Simulation summary

| crystal | symmetry | case | functional | remark | result |
|---|---|---|---|---|---|
| c-In₂O₃ | - | Cr substitutional on In, charge +1, spin 1, on the In site with 6 O at a mean 2.19 Å, about C2 symmetry, nucleus: In with 6 O at 2.11 to 2.26 Å, 3.83 Å from the atom with the most spin, mean of 2 alike | PBEsol on HSE06 geometries | - | e²Qq/h of ¹¹⁵In -148 MHz; Voronoi spin population of the atom 0.000 electrons |
| InGaZnO₄ | P2/m | Ga monovacancy, Ga and Zn ordered in rows, charge -2, spin 1/2, about Cs symmetry, nucleus: In with 6 O at 2.09 to 2.25 Å, 4.81 Å from the atom with the most spin, mean of 2 alike | HSE06 | this charge is never the stable one; a lower, rearranged state exists; the state is in doubt | e²Qq/h of ¹¹⁵In 195 MHz; quadrupolar asymmetry parameter ηQ 0.69; Voronoi spin population of the atom 0.000 electrons |